DFT results

r2SCAN meta-GGA predicts that Ni3Os2Al6 (space group Immm) has a bulk modulus B of 173 GPa.
r2SCAN meta-GGA gives Sb2SiTi4 (space group I4/mcm) a bulk modulus B of 92 GPa.
r2SCAN meta-GGA predicts that LiNbO2 (space group P63/mmc) has a bulk modulus B of 169 GPa.
r2SCAN meta-GGA gives Hf10SnO21 (space group P-1) a bulk modulus B of 173 GPa.
r2SCAN meta-GGA gives Be4Hf10HgSi8Ta2Te4 (space group C2/m) a bulk modulus B of 42 GPa.
r2SCAN+rVV10 gives Li6AcSb3 (space group R-3m) a bulk modulus B of 40 GPa.
r2SCAN meta-GGA gives PdIn2 (space group Pm-3m) a bulk modulus B of 78 GPa.
r2SCAN meta-GGA predicts that BHfNi (space group Pnma) has a bulk modulus B of 215 GPa.